DFT results

Crystal, Symmetry, System, Theory, Remark, Result
monoclinic Ga₂O₃, -, "complex formed by fluorine replacing oxygen and a gallium vacancy, charge 0, spin 1, on the Ga site with 4 O at a mean 1.84 Å and the O site with 3 Ga at a mean 1.91 Å, about C1 symmetry, nucleus: Ga with 4 O at 1.83 to 1.86 Å, 6.23 Å from the atom with the most spin", DD-PBE0 on HSE06 geometries, -, ⁶⁹Ga quadrupole coupling constant -21.5 MHz; spin-up minus spin-down electron count in the atom's Voronoi cell -0.005 electrons
H₃PO₄-induced Zr–N bond rupture in the oxidized zirconium nitride surface model Zr(OH)₃-NHZr(OH)₃ under aqueous conditions, -, "3 added explicit waters, c(etchant) = 1 mol/L, via initial addition of the new group to the metal", ωB97M-V/C-PCM//B3LYP-D4, "this method missed its lab check; no saddle was found, so a constrained structure stands in for it; includes the metal's uptake of water; the metal may hold too few waters; forms with a further bridge, which can be much lower, were left out", Gibbs free energy of TS2 (Zr–N bond cleavage) relative to the separated reactants at 25 °C -157.4 kJ/mol
gas-phase dissociative electron attachment e⁻ + SnCl3(acac) → SnCl3 + acac⁻, -, acac: acetylacetonato, ωB97M-V//ωB97X-D3(BJ), not checked against measurements, 0 K thermochemical threshold energy 0.38 eV
gaseous CuH(acac)⁻, -, "singlet, anion of: (acetylacetonato)hydridocopper", ωB97X-D3(BJ), -, Hirshfeld charge on Cu 0.02 e; net Hirshfeld charge on the single-atom hydrogen ligand of the central copper -0.33 e; net Hirshfeld charge on the acetylacetonato ligand -0.69 e
amorphous InGaO_x (In/Ga = 1/2), -, "Ga atom (bonded to 4 O; 3.98 Å from the defect) at an O vacancy (charge 0; the missing O was bonded to 4 Ga; nearest metals Ga at 1.8 Å, Ga at 2.1 Å, Ga at 2.3 Å, Ga at 2.3 Å and Ga at 3.2 Å)", LAK on r2SCAN geometries, such values missed their lab check; a learned potential made the glass, NQCC C_Q for Ga-71 -12.2 MHz
c-Si, -, "hafnium substitutional, chemical potentials referenced to the elemental phases", rev-vdW-DF2 with HSE06 band edges, not checked against measurements, formation energy with the Fermi level at midgap 2.28 eV; stable charge state q at midgap EF 0.00 e
a-Si₃N₄ surface bearing 4.3 NH₂ groups and 4.3 NH groups per nm², -, "reaction C6H5S* + H2O → PhSH + OH* at a full inhibitor layer of benzenethiol (bound by PhSH + NH2* → C6H5S* + NH3; 3.4 per nm²), 1.16 nm² supercell", r2SCAN+rVV10, one patch of a glass that a learned potential made; the slab has a lower form, dTS(H–S) of the bond formed in the reaction 1.81 Å; dTS(O–Si) of the bond formed in the reaction 1.91 Å; dTS(O–H) of the bond cleaved in the reaction 1.06 Å; dTS(S–Si) of the bond cleaved in the reaction 2.75 Å; minimum possible magnitude of the transition state's imaginary frequency 179 cm-1; zero-point correction to the TS energy referenced to the separated reactants 0.01 eV
rutile TiO2, -, "(111) film strained 25% of the way to the lattice of WO2, space group C2/c", DD-PBE0 on r2SCAN+rVV10 geometries, not checked against measurements, calculated VBM–CBM gap 3.08 eV
"amorphous Si₂N₂O surface terminated with 1.7 NH₂, 3.4 OH and 3.4 NH groups per nm²", -, "reaction O-H* + GeH4 → O-GeH3* + H2, 1.18 nm² supercell", HSE06-D3(BJ)//r2SCAN+rVV10, r2SCAN+rVV10 missed its lab check on barriers; its edge-sharing tetrahedra may be unusually reactive; one patch of a glass that a learned potential made; the slab has a lower form, activation barrier from the adsorbed state 1.69 eV; transition-state energy referenced to the reactants at infinite separation 1.34 eV
amorphous HfO2 with 6.7 OH per nm², -, "recoil ejection of OH from the surface, COM kick to OH along the outward normal, E_recoil = 6.675 eV, 1 O-Hf bond to slab, group's O at depth 0.54 Å from topmost atom, A_cell = 1.19 nm², T = 0 K, one run", r2SCAN molecular dynamics, a learned potential made the glass, upward displacement of the OH after 6.35 fs 0.54 Å; upward displacement of the OH after 13.46 fs 1.07 Å; upward displacement of the OH after 20.19 fs 1.50 Å; upward displacement of the OH after 29.11 fs 2.01 Å; upward displacement of the OH after 39.61 fs 2.52 Å; upward displacement of the OH after 51.61 fs 3.03 Å
"zinc-blende SiC (3C, F-43m) containing 4.5×10²⁰ Te atoms/cm³ in place of 0.926% of the Si atoms", -, "periodic dopants in the neutral charge state, lattice vectors of the r2SCAN-relaxed undoped host, spin-orbit effects omitted", LAK on r2SCAN geometries, the same calculation in HSE06 missed its lab check, EF − EV 2.461 eV; m*_opt (electrons) 0.372 mₑ; ωp (unscreened) 1.82 eV
dissociation of adsorbed PO into adsorbed O and P on Al-terminated Al₃Ti(110), -, -, rev-vdW-DF2, the saddle is mainly another motion than the bond's breaking, "O–P distance in the transition state, breaking bond 1.78 Å; transition-state imaginary-mode wavenumber with immobile slab atoms, sign dropped 146 cm-1; net Bader charge on the adsorbate in the activated complex -2.24 e; ΔE_ZPE‡ for the forward reaction -0.02 eV"
ZnS, F-43m, "coherent twin boundary on (111), a rotation twin, under 2% tensile biaxial strain in the plane, repeated every 34 Å", DFT (r2SCAN), not checked against measurements, calculated energy gap Eg of the pristine crystal (no fault) 2.463 eV
theta-Al₂O₃, C2/m, "nitrogen replacing oxygen, charge 0, spin 1/2, on the O site with 3 Al at a mean 1.79 Å, about Cs symmetry, nucleus: O with 3 Al at 1.76 to 1.88 Å, 2.61 Å from the atom with the most spin", hybrid DFT (HSE06), -, oxygen-17 hyperfine interaction tensor eigenvalue closest to zero -12.5 MHz; principal component of A(¹⁷O) with the second-largest magnitude -12.6 MHz; ¹⁷O A-tensor eigenvalue of largest magnitude -41.2 MHz; core-polarization contribution to the ¹⁷O isotropic hyperfine coupling constant 7.54 MHz
polar orthorhombic (Pca21) Hf₀.₅Zr₀.₅O₂ with Mg on 3.12% of the cation sites and compensating vacancies on 1.56% of the O sites, -, "one Zr₁₆Hf₁₅MgO₆₃ quasi-random supercell as a single-domain (001) film, equibiaxial strain of -2%, Voigt axes set with 1 on the long axis and 3 on the polarization vector counted from the fluorite structure", DFT (PBEsol), not checked against measurements, 31 component of the piezoelectric stress tensor e -0.52 C m⁻²; 32 component of the piezoelectric stress tensor e -1.58 C m⁻²; 15 component of the piezoelectric stress tensor e 0.00 C m⁻²; 24 component of the piezoelectric stress tensor e 0.87 C m⁻²
cyclo[C(CHCH2)CHCHCHCHCH] adsorbed on Ru(0001), -, -, rev-vdW-DF2, this method missed its lab check on binding energies, harmonic Gibbs free energy of adsorption at 10 Pa and 200 °C -2.31 eV; harmonic Gibbs free energy of adsorption at 10 Pa and 300 °C -2.00 eV; harmonic Gibbs free energy of adsorption at 10 Pa and 400 °C -1.68 eV
one added water molecule (whole or as two hydroxyls) in amorphous In-Zn oxide (In:Zn = 5:1), -, "at a site beside a void where it rests at charge 0 as two hydroxyls, with O bonded to In at 2.14 Å, In at 2.16 Å, and O bonded to In at 2.29 Å, In at 2.29 Å, In at 2.34 Å", DD-PBE0, "a learned potential made the glass; not checked against measurements, and a related check on crystals missed; one site in one model; includes a lasting rearrangement of the glass", E_2OH − E_molecule -1.19 eV
ligand substitution in water ([VO₂(H₂O)₄]⁺ + H₄SiO₄ ⇄ [VO(H₃SiO₄)(OH)(H₂O)₃]⁺ + H₂O), -, "ligand, in any protonation state: silicate", PBE0-D3(BJ)/SMD//B3LYP-D4 with no outer waters, "not checked against measurements, and ωB97M-V/SMD's mean absolute error on binding constants is 8.1 log units", base-10 logarithm of the equilibrium constant at 25 °C 1.0
InGaZnO4, P2/m, "interstitial F next to interstitial H, Ga and Zn ordered in rows, charge +1, spin 1/2, about C1 symmetry, nucleus: Zn with 4 O at 1.96 to 2.02 Å, 2.02 Å from the atom with the most spin", hybrid DFT (HSE06), "a lower, rearranged state exists; the isotropic part lacks core polarization", smallest-magnitude principal value of the ⁶⁷Zn hyperfine tensor -10.7 MHz; principal component of A(⁶⁷Zn) with the second-largest absolute value -11.9 MHz; ⁶⁷Zn HFC tensor eigenvalue of greatest magnitude -14.2 MHz
pristine Cu(111), -, "reaction [C6H13S]* + Hf(NMe2)4 → NMe2* + [C6H13S]Hf(NMe2)3 (Hf(NMe2)4 = tetrakis(dimethylamido)hafnium) at a full inhibitor layer of hexanethiol (bound by HexSH → C6H13S* + ½ H2; 6.1 per nm²), less one molecule per cell,, surface cell area 1.48 nm², p = 10 Pa", transition-state theory on optB88-vdW//r2SCAN+rVV10, "not checked against measurements; from a constrained structure, not a true saddle; with estimated vibrations", "log10 k_fwd (k_fwd in s⁻¹, adsorbed reactant) at 250 °C -47.1"
a-SiO₂ (4.1 OH/nm²), -, "full inhibitor layer of (diethylamino)trimethylsilane (bound by SiMe3(NEt2) + H* → SiC3H9* + C4H11N), lateral cell area 1.45 nm², 2.8 molecules per square nanometre", rev-vdW-DF2//r2SCAN+rVV10, r2SCAN+rVV10 missed its lab check on layers' densities and losses; one patch of a glass that a learned potential made; the slab has a lower form, total reaction energy of the layer divided by its number of molecules -0.85 eV; ΔE_rxn for re-adsorbing the most weakly bound molecule -0.59 eV
a shorted capacitor of tetragonal (P4mm) BaTiO3 (001) between Pt(001) electrodes, -, "17 cation planes thick, ending in TiO2, at -3% biaxial strain, fcc Pt strained to fit the film, abrupt single-domain model", PBEsol with a finer k-mesh on r2SCAN+rVV10 geometries, "the same calculation in r2SCAN+rVV10 missed its lab check; a band edge is near the Fermi level in r2SCAN+rVV10, so carriers may spill into the film; includes any change in the interface's bonding", change in the interfacial barrier EC − EF on ferroelectric switching (P away from minus toward the electrode) 0.56 eV
pristine Mo(110), -, "reaction [C4H9S]* + MoO2(acac)2 → acac* + [C4H9S]MoO2(acac) (MoO2(acac)2 = bis(acetylacetonato)dioxomolybdenum) at a full inhibitor layer of butanethiol (bound by BuSH → C4H9S* + ½ H2; 5.9 per nm²), 1.54 nm² supercell", optB88-vdW//r2SCAN+rVV10, "not checked against measurements; a structure isn't fully relaxed; from a constrained structure, not a true saddle; its electronic state is in doubt", transition-state energy referenced to the reactants at infinite separation 6.28 eV; activation barrier from the adsorbed state 7.22 eV
amorphous InZnO_x (In/Zn = 1/2), -, "Zn atom (bonded to 4 O; 2.98 Å from the defect) (the higher in coupling of 2 such) at an O vacancy (charge 0; the missing O was bonded to 2 In and 2 Zn; nearest metals In at 1.5 Å, Zn at 1.9 Å, In at 2.6 Å, Zn at 3.0 Å and Zn at 3.0 Å)", HSE06 on r2SCAN geometries, "such values missed their lab check; a learned potential made the glass; the sign means little, as η is near 1", C_Q (e²qQ/h) of ⁶⁷Zn -26.7 MHz
Nb, Im-3m, ruthenium substitutional, r2SCAN + defect scattering theory, -, dρ_0/dc (c → 0) 1.50 μΩ cm per at.%
diffusion of the Al vacancy along the Σ5 (210)[001] symmetric tilt grain boundary in CsCl-type NiAl, -, -, DFT (r2SCAN), not checked against measurements, point-defect segregation energy from bulk NiAl (negative if exothermic) -0.36 eV
"O-deficient, Nd-doped monoclinic HfO₂ (P21/c), 6.25% of cation sites holding Nd and 1.56% of O sites empty for charge neutrality", -, "in-plane lattice fixed to the polar phase's (001) plane at +2% biaxial strain, most stable orientation of this phase, one Hf₃₀Nd₂O₆₃ special quasirandom structure", DFT (r2SCAN), not checked against measurements, "min(apc, bpc, cpc) 5.155 Å; intermediate axis length of the pseudocubic unit cell 5.158 Å; longest pseudocubic lattice parameter 5.380 Å"
CsCl-type MgRh, -, -, PBEsol + Boltzmann transport with electron-phonon scattering, the same calculation in r2SCAN missed its lab check on Hall coefficients for a constant mean free path, "295 K ordinary Hall coeff. (low field, − for electrons, + for holes) 1.13 ×10⁻¹⁰ m³/C; 295 K carrier Hall mobility (phonon scattering only) 23 cm²/(V s)"
wurtzite AlN with Si replacing Al at the 180° domain wall on (10-10), -, "+4% in-plane (0001) biaxial strain, zigzag inversion domain wall IDB*, charge +1, wall coverage of one defect per 94 Å²", r2SCAN+rVV10, "not checked against measurements; uncorrected for its images' field, which can attract the wall", "binding energy of the defect to the domain wall, positive for attraction 0.064 eV; absolute value of the defect energy difference between the two domains 0.000 eV"
amorphous 1:1:2 indium-gallium-zinc oxide, -, "O atom (bonded to 3 In and 1 Zn; 3.75 Å from the defect) at an O vacancy (charge 0; the missing O was bonded to 1 In and 2 Zn; nearest metals In at 1.8 Å, Zn at 1.8 Å, Zn at 2.2 Å, Zn at 2.8 Å and In at 3.4 Å)", DFT (r2SCAN), such values missed their lab check; a learned potential made the glass, ¹⁷O QCC (C_Q) -2.19 MHz; asymmetry parameter of the nuclear quadrupole interaction 0.89
amorphous In-Ga-Zn oxide (In:Ga:Zn = 2:1:3), -, "O atom (bonded to 1 In, 1 Ga and 1 Zn; 3.37 Å from the defect) at an O vacancy (charge +2; the missing O was bonded to 2 In, 1 Ga and 1 Zn; nearest metals In at 2.4 Å, In at 2.5 Å, Zn at 2.6 Å, Ga at 2.8 Å and Zn at 2.9 Å)", LAK on r2SCAN geometries, such values missed their lab check; a learned potential made the glass, ¹⁷O QCC (C_Q) 4.17 MHz
reaction MoH(Cp)* → MoH* + (Cp)* on Si-terminated Mo3Si(110), -, -, optB88-vdW//rev-vdW-DF2, the same calculation in rev-vdW-DF2 missed its lab check, transition-state energy relative to the adsorbed reactant 2.35 eV